Computed values

Task: estimate the optB88-vdW on rev-vdW-DF2 geometries result for an ordered monolayer of the thiol C8H18S (R-SH → RS* + H*, R = octyl, H* on a surface anion) on bare rutile TiO2(110) (1-molecule cell, 2.61 molecules/nm²) (remark: not checked against measurements; sensitive to the slab's thickness).
Answer: energy change per molecule on reaction of the gas with the uncoated surface (negative if energy is released) -1.76 eV

Q: What does r2SCAN+rVV10 on rev-vdW-DF2 geometries give for an ordered monolayer of the alkyne C14H26 (Si-H* + R-C≡CH → Si-CH=CHR*, R = dodecyl) on Si(111), with one H on each top Si atom (3.91 molecules per nm², 2 per cell) (remark: not checked against measurements)?
A: The energy change per molecule on reaction of the gas with the uncoated surface (negative if energy is released) is -3.07 eV.

Task: estimate the BEEF-vdW on rev-vdW-DF2 geometries result for an ordered monolayer of the phosphonic acid C8H19O3P (R-PO(OH)2 → RPO3H* + ½ H2, R = octyl) on pristine (100) face of TiN (2-molecule cell, 3.2 molecules/nm²) (remark: not checked against measurements).
Answer: energy change per molecule on reaction of the gas with the uncoated surface (negative if energy is released) -3.11 eV and bare-substrate work function 3.14 eV

Task: estimate the optB88-vdW on rev-vdW-DF2 geometries result for an ordered monolayer of the sulfonic acid C4H10O3S (R-SO3H → RSO3* + ½ H2, R = butyl) on bare Cu(111) surface (2-molecule cell, 5.21 molecules/nm²) (remark: not checked against measurements).
Answer: energy change per molecule on reaction of the gas with the uncoated surface (negative if energy is released) -1.44 eV

Task: estimate the optB88-vdW on rev-vdW-DF2 geometries result for an ordered monolayer of the amine C4H11N (R-NH2 → RNH2*, R = butyl) on bare monoclinic ZrO2(-111) (4.51 molecules per nm², 2 per cell) (remark: not checked against measurements).
Answer: energy change per molecule on reaction of the gas with the uncoated surface (negative if energy is released) -1.48 eV

Task: estimate the BEEF-vdW on rev-vdW-DF2 geometries result for an ordered monolayer of the phosphonic acid C11H23O3P (R-PO(OH)2 → RPO3H* + H*, R = undec-10-enyl, H* on a surface anion) on adsorbate-free α-Al2O3(0001) (1-molecule cell, 2.56 molecules/nm²) (remark: not checked against measurements; protons moved, so the layer isn't quite the equation's product; includes a rearrangement of the surface).
Answer: energy change per molecule on reaction of the gas with the uncoated surface (negative if energy is released) -4.61 eV

Q: What does optB88-vdW on rev-vdW-DF2 geometries give for an ordered monolayer of the thiol C6H5F9S (R-SH → RS* + ½ H2, R = 1H,1H,2H,2H-perfluorohexyl) on bare W(110) surface (1-molecule cell, 3.54 molecules/nm²) (remark: not checked against measurements)?
A: The energy change per molecule on reaction of the gas with the uncoated surface (negative if energy is released) is -2.91 eV.

Task: estimate the optB88-vdW on rev-vdW-DF2 geometries result for an ordered monolayer of the sulfonic acid C18H38O3S (R-SO3H → RSO3* + H*, R = octadecyl, H* on a surface anion) on clean (-111) surface of monoclinic HfO2 (2-molecule cell, 4.58 molecules/nm²) (remark: not checked against measurements).
Answer: energy change per molecule on reaction of the gas with the uncoated surface (negative if energy is released) -4.47 eV

Q: What does r2SCAN+rVV10 on rev-vdW-DF2 geometries give for an ordered monolayer of the thiol C6H5F9S (R-SH → RS* + ½ H2, R = 1H,1H,2H,2H-perfluorohexyl) on bare Mo(110) surface (1-molecule cell, 2.86 molecules/nm²) (remark: not checked against measurements)?
A: The energy change per molecule on reaction of the gas with the uncoated surface (negative if energy is released) is -3.17 eV and the bare-substrate work function is 4.76 eV.

Task: estimate the optB88-vdW on rev-vdW-DF2 geometries result for an ordered monolayer of the phosphonic acid C8H19O3P (R-PO(OH)2 → RPO3H* + ½ H2, R = octyl) on bare Co(0001) surface (1-molecule cell, 3.17 molecules/nm²) (remark: not checked against measurements).
Answer: energy change per molecule on reaction of the gas with the uncoated surface (negative if energy is released) -2.59 eV

Q: What does BEEF-vdW on rev-vdW-DF2 geometries give for an ordered monolayer of the thiol C10H5F17S (R-SH → RS* + H*, R = 1H,1H,2H,2H-perfluorodecyl, H* on a surface anion) on clean (001) surface of monoclinic WO3 (2-molecule cell, 3.69 molecules/nm²) (remark: not checked against measurements; protons moved, so the layer isn't quite the equation's product)?
A: The energy change per molecule on reaction of the gas with the uncoated surface (negative if energy is released) is -1.46 eV.

Q: What does r2SCAN+rVV10 on rev-vdW-DF2 geometries give for an ordered monolayer of the amine C4H11N (R-NH2 → RNH2*, R = butyl) on bare Ru(0001) surface (1-molecule cell, 5.29 molecules/nm²) (remark: not checked against measurements)?
A: The energy change per molecule on reaction of the gas with the uncoated surface (negative if energy is released) is -1.35 eV and the bare-substrate work function is 5.16 eV.

Task: estimate the rev-vdW-DF2 result for an ordered monolayer of the silanetriol C4H12O3Si (O-H* + R-Si(OH)3 → O-Si(OH)2R* + H2O, R = butyl) on β-Si3N4(0001) surface with 6.0 OH/nm² and 6.0 NH/nm² (1-molecule cell, 2 molecules/nm²) (remark: not checked against measurements; the silanes aren't cross-linked).
Answer: energy change per molecule on reaction of the gas with the uncoated surface (negative if energy is released) -0.90 eV and areal reaction energy ΔE/A (uncoated surface and gas as reference, ΔE < 0 favorable) -1.8 eV/nm²

Q: What does optB88-vdW on rev-vdW-DF2 geometries give for an ordered monolayer of the phosphonic acid C10H6F17O3P (R-PO(OH)2 → RPO3H* + ½ H2, R = 1H,1H,2H,2H-perfluorodecyl) on bare Ag(111) surface (1-molecule cell, 3.47 molecules/nm²) (remark: not checked against measurements)?
A: The energy change per molecule on reaction of the gas with the uncoated surface (negative if energy is released) is -2.36 eV.

Q: What does BEEF-vdW on rev-vdW-DF2 geometries give for an ordered monolayer of the silanetriol C12H28O3Si (O-H* + R-Si(OH)3 → O-Si(OH)2R* + H2O, R = dodecyl) on α-cristobalite SiO2(101) (4.9 single silanols/nm²) (1-molecule cell, 2.45 molecules/nm²) (remark: not checked against measurements; the silanes aren't cross-linked)?
A: The energy change per molecule on reaction of the gas with the uncoated surface (negative if energy is released) is -1.37 eV.

Q: What does BEEF-vdW on rev-vdW-DF2 geometries give for an ordered monolayer of the carboxylic acid C7H5F9O2 (R-COOH → RCOO* + H*, R = 1H,1H,2H,2H-perfluorohexyl, H* on a surface anion) on pristine (111) face of Cu2O (2-molecule cell, 2.15 molecules/nm²) (remark: not checked against measurements; a non-stoichiometric surface may be more stable; protons moved, so the layer isn't quite the equation's product; includes a rearrangement of the surface)?
A: The energy change per molecule on reaction of the gas with the uncoated surface (negative if energy is released) is -1.79 eV.